DFT results

AgSnBi [F-43m] | PET-OMAD-S (machine-learned potential) | formation energy from the elements: 0.0 eV/atom
Ba2AgP [R-3m] | PBEsol | formation energy from the elements: -0.6 eV/atom
CsHg2 [Imma] | r²SCAN+SOC (remark: doubtful: it includes the strain energy of another functional's geometry) | formation energy from the elements: -0.3 eV/atom
Al3 As5 Ga1 Sc1 [Imm2, No. 44] | r²SCAN+rVV10 | formation energy from the elements: -0.6 eV/atom
C4 Ge1 Sn1 [P3m1, No. 156] | LDA | formation energy from the elements: 1.1 eV/atom
Be1 Hg1 Mn1 Te3 [Imm2, No. 44] | GAM (remark: not the ground state) | formation energy from the elements: 0.0 eV/atom
Bi1 Ge1 Mg2 P3 Si1 [P1, No. 1] | PET-OMat-S (machine-learned potential) | formation energy from the elements: -0.2 eV/atom
Cs1 Li2 Na1 Te2 [P4mm, No. 99] | PET-OMat-S (machine-learned potential) | formation energy from the elements: -1.0 eV/atom
Mg3 Ti4 [P6/mmm, No. 191] | rMS-RPBEl | formation energy from the elements: 0.4 eV/atom
As4 Pd3 Pt1 Sr4 [C2, No. 5] | r2SCAN | formation energy from the elements: -1.1 eV/atom
In1 Mg2 Rh4 Ti1 [P4/mmm, No. 123] | WC (remark: doubtful: it includes the strain energy of another functional's geometry) | formation energy from the elements: -0.6 eV/atom
MgGeN2 [R-3m] | PET-OMAD-S (machine-learned potential) | formation energy from the elements: -0.5 eV/atom
In2 N4 Sc1 Y1 [I4̄m2, No. 119] | TPSS (remark: doubtful: it includes the strain energy of another functional's geometry) | formation energy from the elements: -0.8 eV/atom
Ca1 In1 Mg1 Sc1 [F4̄3m, No. 216] | LDA | formation energy from the elements: -0.3 eV/atom
In4 S1 Se3 Te2 [R3m, No. 160] | optB86b-vdW (remark: doubtful: it includes the strain energy of another functional's geometry) | formation energy from the elements: -0.4 eV/atom
CuHg2GaSe4 [I-4] | PET-OMat-S (machine-learned potential) | formation energy from the elements: -0.3 eV/atom
Cd1 Mg1 S7 Zn5 [R3m, No. 160] | r2SCAN | formation energy from the elements: -1.1 eV/atom
Al1 B1 Ga1 In1 Sb4 [Pm, No. 6] | PBEsol | formation energy from the elements: 0.2 eV/atom
Cs1 Rb1 Se4 Y2 [P6̄m2, No. 187] | r2SCAN | formation energy from the elements: -2.0 eV/atom
CsMgZn3Bi3 [Pmm2] | LDA (remark: doubtful: it includes the strain energy of another functional's geometry) | formation energy from the elements: -0.1 eV/atom
Lu2CN2O2 [P63/mmc] | mBEEF (remark: doubtful: it includes the strain energy of another functional's geometry) | formation energy from the elements: -2.3 eV/atom
O3 Pt1 Sr1 [Imma, No. 74] | AM05 (remark: doubtful: it includes the strain energy of another functional's geometry) | formation energy from the elements: -1.4 eV/atom
Al1 Ga3 N2 P2 [P3m1, No. 156] | MACE-MPA-0 (machine-learned potential) | formation energy from the elements: -0.3 eV/atom
Cu1 Rh2 Ru1 Zr8 [I4/mmm, No. 139] | PET-MAD-S 1.6 (machine-learned potential) | formation energy from the elements: -0.4 eV/atom
Ag1 K1 O3 S1 Zn3 [Cm, No. 8] | SevenNet-0 (machine-learned potential) | formation energy from the elements: -1.0 eV/atom
As2 Bi1 La3 [Immm, No. 71] | PET-OMAD-S (machine-learned potential) | formation energy from the elements: -1.2 eV/atom
Ga1 O4 P1 [F4̄3m, No. 216] | r²SCAN+D3(BJ) | formation energy from the elements: -2.2 eV/atom; vs experiment: Ga1 O4 P1 (trigonal, P3121): formation enthalpy = -1413 kJ/mol
Au1 Sc2 Zn1 [P4/mmm, No. 123] | PBEsol | formation energy from the elements: -0.6 eV/atom
Ag1 Be1 Cu1 Ge1 S4 [I4̄, No. 82] | LDA | formation energy from the elements: -0.5 eV/atom
SrMg6Al2 [P4/mmm] | r2SCAN | formation energy from the elements: -0.1 eV/atom
Bi3 Cs4 N4 Sb1 [Cm, No. 8] | PET-OMAD-S (machine-learned potential) | formation energy from the elements: -0.3 eV/atom
Ge4 Mn1 S1 Se4 [R3m, No. 160] | HSE06 (remark: not the ground state) | formation energy from the elements: -0.3 eV/atom